Calculated properties

Calculations on a Si atom (bonded to 3 C at 1.89 to 1.95 Å and 1 Si at 2.46 Å; 1.8 Å from the defect's centre; 6.7 Å into the 4H-SiC from the interface) at a C vacancy (charge -2; 6.9 Å into the 4H-SiC from the interface) in a stack of SiO<sub>2</sub>/4H-SiC(11-20) with r²SCAN ΔSCF on HSE06 geometries (remark: atoms' shifts narrowly missed their lab check; one small model of the interface; the frozen core made Si's shifts 12% too large in test molecules) yield a Si 2p core-level shift relative to the mean binding energy inside defect-free 4H-SiC of -1.79 eV.